compound	space group	system	method	remark	result
gaseous PH2Ph	-	name: phenylphosphine	ωB97M-V without VV10//ωB97X-D3(BJ)	-	electric dipole moment 1.24 D
CH2CCH2/Co(0001)	-	-	detailed balance with unit sticking on r2SCAN+rVV10//rev-vdW-DF2	the same calculation in rev-vdW-DF2 missed its lab check on binding energies; the program warned about an electronic state	log10(kd/s⁻¹) for desorption at 200 °C -1.9; log10(kd/s⁻¹) for desorption at 300 °C 1.4; log10(kd/s⁻¹) for desorption at 400 °C 3.8
K_i in amorphous Ta36Si14N50	-	relaxed from the largest voids, mean over sites	r2SCAN	not checked against measurements; a learned potential made the glass; the glass settled further at some sites	solution energy with respect to elemental bulk K 1.22 eV
Bi_1 on Ag(111)	-	-	RPBE	the same calculation in r2SCAN+rVV10 missed its lab check on barriers	lowest hopping diffusion barrier 0.045 eV
gas-phase abstraction from RuCl4 by SiH3 to form RuCl3 and SiH3Cl	-	-	PBE0-D3(BJ)//ωB97X-D3(BJ)	the same calculation in ωB97M-V missed its lab check on transition metals' reaction enthalpies; a ground state's spin is unsure	enthalpy change of the reaction at 298 K -208.8 kJ mol⁻¹
amorphous InGaZnO4 with a low mass density of 5.53 g cm⁻³	-	O atom (bonded to 2 Ga and 1 Zn at 1.85 to 1.99 Å), defect-free, quenched sample 1	r2SCAN	such values missed their lab check; a learned potential made the glass	¹⁷O quadrupolar coupling constant C_Q 4.78 MHz; electric-field-gradient (EFG) asymmetry η 0.36
amorphous In-Ga-Zn oxide (In:Ga:Zn = 1:1:2)	-	metal with the most spin at an O vacancy (charge +1)	r2SCAN	not checked against measurements; a learned potential made the glass; the isotropic part lacks core polarization; such forms are almost never the stable ones; most sites may ionize in a larger cell	isotropic ⁶⁷Zn hyperfine coupling (mean over 4 sites where that is Zn) 268 MHz; isotropic ⁶⁷Zn hyperfine coupling (lowest of 4 sites where that is Zn) 197 MHz; isotropic ⁶⁷Zn hyperfine coupling (highest of 4 sites where that is Zn) 349 MHz; scatter (1σ) of the isotropic ⁶⁷Zn hyperfine coupling (over 4 sites where that is Zn) 65 MHz
sapphire (aluminum oxide)	-	oxygen-site nitrogen, neutral, 1 unpaired electron, 1e20 defects/cm³, averaged over directions	r2SCAN + T-matrix and Boltzmann transport	this method missed its lab check; leaves out scattering by the defect's spin or reorientation	lattice thermal conductivity at 300 K with defect scattering from the mass difference only 39.5 W/(m K); lattice thermal conductivity at 300 K with defect scattering from force-constant changes only 38.4 W/(m K)
a free-standing (111) film of 5 cation layers cut from polar orthorhombic (Pca21) ZrO2	-	polar axis c, with 4 × (O replaced by 2 F) on each face per 46 Å² cell	r2SCAN+rVV10	not checked against measurements; the k-mesh can miss a band edge	ionisation energy of the positively polarised face 8.57 eV; ionisation energy I of the surface with negative bound charge 9.26 eV; EA of the positively polarized surface 4.52 eV; depth of the conduction band minimum below the vacuum level of the negative polar face 5.21 eV; calculated bandgap energy (counting any surface states) 4.05 eV
ordered Hf0.5Zr0.5O2	P-1, #2	zirconium-site carbon, an ordered alloy	HSE06	a charge may not be stable; the host's gap may be too narrow	(0/−) defect level above the top of the valence band 4.69 eV; (0/−) defect level below the bottom of the conduction band 0.76 eV; (−/2−) defect level above the top of the valence band 4.70 eV; (−/2−) defect level below the bottom of the conduction band 0.75 eV
gaseous AgI	-	name: silver monoiodide	B2GP-PLYP-D3(BJ)//ωB97X-D3(BJ)	not checked against measurements; probably a little low, as the bonds to iodine come out too short	vertical electron affinity (VEA) 1.42 eV; vertical detachment energy (VDE) of the anion 1.60 eV
F on O's site in amorphous In-Ga-Zn oxide (In:Ga:Zn = 2:3:1)	-	at an O site originally bonded to Ga at 1.91 Å, Zn at 1.95 Å, Zn at 1.98 Å, In at 2.20 Å	r2SCAN	a learned potential made the glass; not checked against measurements; one site in one model; a lower form of another sort isn't counted	reaction energy for filling the oxygen vacancy with ½F2 (charge state 0 → +1, Fermi level at the CBM, negative if favorable) -3.92 eV; reaction energy for filling the oxygen vacancy with ½F2 (charge state +2 → +1, Fermi level at the CBM, negative if favorable) -4.33 eV
4H-silicon carbide	-	silicon-site molybdenum, 4H polytype, quasi-cubic (k) Si site, charge +2	r2SCAN	-	Mo displacement from the ideal lattice site 0.06 angstrom
Si-terminated C49-TiSi2(021) (unit cell with a < c < b) with an adsorbed layer of SiF	-	1.36 nm² cell	RPBE//rev-vdW-DF2	not checked against measurements; at best metastable in rev-vdW-DF2	average formation energy ΔE_form per adsorbed species at 13.3 adsorbates/nm², with gaseous HF, SiH4 and H2 as references -0.58 eV
orthorhombic (Pca2_1) Hf0.5Zr0.5O2(111) ferroelectric capacitor with Ru(0001) electrodes at zero bias	-	6 cation planes thick, ordered alloy, hcp Ru strained to fit the film, abrupt single-domain model, polarization counted from cubic fluorite, with Y in place of all the outermost cations and 1/2 O removed for each outermost cation at its top interface	LDA on r2SCAN+rVV10 geometries	not checked against measurements; such voltages were far off in lab checks, mostly with the wrong sign	built-in voltage Vbi (top minus bottom electron barrier, D = 0) 0.40 V
Zn on Al(110) in pseudomorphic registry	-	-	rev-vdW-DF2	the same calculation in r2SCAN+rVV10 missed its lab check on wetting; two layers have merged into one denser, buckled layer	per-atom energy of added monolayer 3 with the unstrained bulk metal as zero -0.04 eV
parallel-stacked bilayer MoSe2 along the AbA BcB → AbA CaC sliding path	-	under a vertical pressure of 4 GPa, sites lettered from the bottom, anions in capitals	LDA	not checked against measurements	FK-model line energy of a shear stacking boundary 1.614 eV/nm; tensile-type domain boundary energy (Frenkel-Kontorova) 2.567 eV/nm; Frenkel–Kontorova soliton width for a tensile wall 3.53 nm
zinc oxide	-	zinc-site silver, charge +1, spin 1, about Cs symmetry, nucleus: Zn with 4 O at 1.95 to 1.99 Å, 3.17 Å from the atom with the most spin, mean of 2 alike	HSE06	the isotropic part lacks core polarization	⁶⁷Zn HFC tensor eigenvalue of least magnitude -3.40 MHz; principal component of A(⁶⁷Zn) with the second-largest absolute value -4.01 MHz; ⁶⁷Zn principal hyperfine coupling constant (largest in magnitude) -5.43 MHz
amorphous In-Zn-O with In:Zn = 1:1	-	O atom (bonded to 3 In and 1 Zn; 3.05 Å from the defect) at interstitial H (charge +1; as a hydroxyl; nearest metals Zn at 2.2 Å, Zn at 2.3 Å, In at 2.4 Å, Zn at 2.8 Å and In at 2.9 Å)	r2SCAN	not checked against measurements; a learned potential made the glass; without the cell's charged background, about 0.2 eV higher per unit of positive charge; with the core hole its sign may differ	O 1s BE shift (initial state only) vs. mean O BE of the defect-free film -0.41 eV; initial-state ΔBE(O 1s) vs. the same atom without the defect 0.21 eV
elementary step WI2* + * → WI* + I* on W(110)	-	-	rev-vdW-DF2	the path may not begin at the reactant's pose	breaking W-I bond distance at the TS 3.12 angstrom; rigid-slab imaginary frequency at the first-order saddle point, given as a positive number 34 cm-1; net QTAIM charge on the adsorbate in the transition state -0.69 e; zero-point energy correction to the forward activation energy 0.00 eV
copper dialuminide	I4/mcm, #140	hydrogen interstitial, most stable site, H next to 2 Al	r2SCAN	-	H vibrational energy ħω (lowest of three modes, frozen host lattice) 37 meV; H vibrational energy ħω (middle of three modes, frozen host lattice) 60 meV; ħω_max of the three H modes (fixed host) 265 meV
reaction of Ge(OH)3-OH with HCl in water that breaks the Ge-O bond	-	3 further explicit waters, etchant at 1 mol/L, its parts already together, associative path	ωB97M-V/SMD//B3LYP-D4	this method missed its lab check	overall free-energy barrier ΔG‡ (25 °C, largest climb from the reactants or any earlier minimum) 25.0 kJ mol⁻¹; lg(k/s⁻¹) per bond from Eyring theory at 25 °C and c(preassociated etchant) = 1 mol/L 8.4
aluminum antimonide	-	chromium interstitial	r2SCAN+rVV10	-	chromium Bader net charge at a total defect charge of +2 0.73 e; chromium Bader net charge at a total defect charge of +1 0.63 e
amorphous In-Zn-O with In:Zn = 2:1	-	H atom (neighbours In at 1.91 Å (which has 3 O), Zn at 1.99 Å (4 O), Zn at 2.07 Å (4 O); nearest O at 2.47 and 2.48 Å) at an O vacancy holding one H (charge 0; as H on metal; the missing O was bonded to 3 In; nearest metals In at 2.0 Å, In at 2.0 Å, In at 2.7 Å, In at 3.4 Å and In at 3.5 Å)	LAK on r2SCAN geometries	not checked against measurements; a learned potential made the glass; it may ionize in a larger cell; this form is never the stable one in HSE06	Fermi contact term of the ¹H hyperfine interaction 40.3 MHz; smallest-magnitude principal value of the ¹H hyperfine tensor 39.0 MHz; ¹H hyperfine coupling tensor principal component (intermediate in magnitude) 39.4 MHz; ¹H hyperfine coupling tensor principal component (largest in magnitude) 42.5 MHz
silica	-	primary O recoil, α-quartz structure, bonded to 2 Si, 180-atom cell at 0 K, kicked about 3° off [11-20], 22° from pointing at a bonded neighbour, on a line that passes 0.3 Å from the O atom 4.9 Å ahead, one trajectory after a recoil of 39.1 eV	r2SCAN molecular dynamics	-	time of maximum E_pot 55.3 fs; PKA displacement at the potential energy maximum 4.25 angstrom; minimum O–O distance reached in the cell 1.75 angstrom; minimum O–Si pair separation r_min attained in the simulation box 1.07 angstrom; minimum Si–Si distance reached in the cell 2.36 angstrom
gas-phase reaction TaF3(OH)2 → TaF3(OH) + OH	-	-	CCSD(T)//PBE0-D3(BJ)	not checked against measurements	bond dissociation enthalpy at 298 K 485.3 kJ mol⁻¹
(Ca, Hf)-codoped w-GaN with Ca on 8.33% and Hf on 8.33% of cation sites	-	(0001) film at -2% biaxial strain, one quasi-random Ga40Ca4Hf4N48 cell	r2SCAN+rVV10	not checked against measurements	stiffened longitudinal acoustic velocity along c 7.33 km/s
amorphous In-Ga-Zn-O (In:Ga:Zn = 3:1:2)	-	O atom (neighbours Zn at 1.89 Å (which has 4 O), Zn at 1.91 Å (5 O), In at 2.10 Å (6 O); 3.59 Å from the defect) at an O vacancy holding one H (charge -1; as H on metal; the missing O was bonded to 3 In and 1 Zn; nearest metals In at 1.7 Å, In at 2.1 Å, In at 2.5 Å, In at 2.7 Å and Zn at 3.7 Å)	r2SCAN	such values missed their lab check; a learned potential made the glass; it may ionize in a larger cell; metals trap two of the electrons, and in HSE06 such forms are almost never as stable as charge +1	¹⁷O quadrupolar coupling constant C_Q 3.54 MHz; electric-field-gradient (EFG) asymmetry η 0.51
bare Ru(0001)	-	HCOOH adsorbed, 1.01 nm² cell	r2SCAN+rVV10	-	minimum O(molecule)–Ru(surface) distance 2.16 angstrom; largest O-H bond stretch on adsorption 4 %; adsorbate net charge from Bader analysis -0.06 e
polar Pca2₁ phase of Hf0.25Zr0.75O2 with 6.25 cat.% Ce	-	stress-free, one quasi-random Zr23Hf7Ce2O64 cell, single domain, axis 1 the long one and 3 along the polarization as counted from fluorite	LDA	not checked against measurements	e33 -1.82 C m⁻²; e31 -1.15 C m⁻²; e32 -1.64 C m⁻²; e15 -0.13 C m⁻²; e24 0.76 C m⁻²
Si at the Σ5 (210)[001] symmetric tilt grain boundary in fcc Cu	-	substituting for Cu, 1.17 solute atoms per nm²	PBEsol + Landauer transport	the same calculation in r2SCAN missed its lab check on pure metals' clean boundaries; may not be converged	ΔγGB (specific resistance change from the clean GB) 0.043 fΩ m²; RA 0.182 fΩ m²; mean electron reflectivity 17.5 %; Landauer conductance per unit area 0.9571 ×10¹⁵ S/m²
the gas-phase dissociative electron attachment e⁻ + ZrOBr → ZrBr + O⁻	-	-	ωB97M-V//ωB97X-D3(BJ)	not checked against measurements; unsure, as CCSD(T) disagrees; a ground state's spin is unsure	reaction threshold energy from thermochemistry at 0 K 6.31 eV